Within rev-vdW-DF2//r2SCAN+rVV10, the reaction SiHCl3(g) + H* → SiHCl2* + HCl(g) (exchange with a surface group; the two bonds swap partners) at a surface Si atom on Si(001) surface with a 2×1 surface unit cell and H termination (2.36 nm² cell) (remark: not checked against measurements) is found to have an adsorption energy before reaction (negative if bound) of -0.30 eV, a reaction energy (from the separated reactants to the separated products) of 0.50 eV, a reaction energy (from the separated reactants to the adsorbed products, before desorption) of 0.37 eV and a desorption energy of the gaseous product of 0.13 eV.